| compound | space group | theory | remark | energy of mixing ΔE<sub>mix</sub> (reference states: NaH and LiH, both in space group Fm-3m) [meV atom⁻¹] |
|---|---|---|---|---|
| NaLiH2 | P4/mmm | DFT (r2SCAN) | doubtful: the cell and its end members may not have kept one structure | 58.66 |
| Na3LiH4 | Pm-3m | PW91 | doubtful: it includes the strain energy of another functional's geometry | 42.91 |